Simulation summary

When Cu2SnGeO6 (#25) (-1.5% biaxial strain in the (001) plane) is calculated with r2SCAN+D3(BJ), the density of states N(E) averaged over approximately E_F ± 0.2 eV is 0.470 states/eV per atom, the strain energy is 3.902 meV atom⁻¹ and the ⟨σ_∥⟩ (tension positive) is -3.199 GPa. We ran MS2 on Ba2AuCuAs2 (#187) (at 6 GPa) and found that its density of states N(E) averaged over approximately E_F ± 0.2 eV is 0.107 states/eV per atom. When TiFe3PtNi (#38) is calculated with GGA-PBEsol (remark: doubtful), the density of states N(E) averaged over approximately E_F ± 0.2 eV is 0.698 states/eV per atom, the spin polarization ratio near the Fermi energy is -15.08 % and the largest local spin magnetic moment μ_spin is 2.327 Bohr magnetons. When WMo5N3 (#156) (+1% biaxial strain in the (0001) plane) is calculated with OFR2, the density of states N(E) averaged over approximately E_F ± 0.2 eV is 0.570 states/eV per atom. We ran HSE on Ti2Fe2Ir2SnAl (#115) and found that its density of states N(E) averaged over approximately E_F ± 0.2 eV is 0.112 states/eV per atom, its spin polarization ratio near the Fermi energy is 96.42 % and its largest local spin magnetic moment μ_spin is 1.088 Bohr magnetons. When Ti2V2CN3 (Cmmm) is calculated with AM05, the density of states N(E) averaged over approximately E_F ± 0.2 eV is 0.523 states/eV per atom. When Ta3Nb4 (#160) is calculated with LDA, the density of states N(E) averaged over approximately E_F ± 0.2 eV is 1.455 states/eV per atom. We ran HSE on Hf3Ti2In3 (#71) and found that its density of states N(E) averaged over approximately E_F ± 0.2 eV is 0.530 states/eV per atom.